At the DFT (PBEsol) level, a lone Co adatom on the Ta-alloyed Al(111) surface, with Ta in 25% of top-layer sites (remark: not checked against measurements; a lower route may have been missed; a lower site may have been missed; the adatom is metastable, as it's lower once it enters or rearranges the surface; functionals disagree on its spin; the added element's arrangement is assumed) shows an activation energy for adatom hopping along the easiest direction of 0.833 eV and an E_a (exchange mechanism, adatom with surface atom) of 0.736 eV.